DFT results

| compound | case | functional | remark | quadrupole coupling C_Q of ¹⁷O [MHz] | field-gradient asymmetry η |
|---|---|---|---|---|---|
| amorphous In-Ga oxide (In:Ga = 1:5) | O atom (bonded to 1 In and 2 Ga; 2.61 Å from the defect) at an O vacancy holding one H (charge +1; as H on metal; the missing O was bonded to 1 In and 2 Ga; nearest metals Ga at 1.7 Å, Ga at 1.8 Å, In at 2.6 Å, Ga at 3.3 Å and In at 3.7 Å) | DFT-r2SCAN | such values missed their lab check; a learned potential made the glass | 6.18 | 0.60 |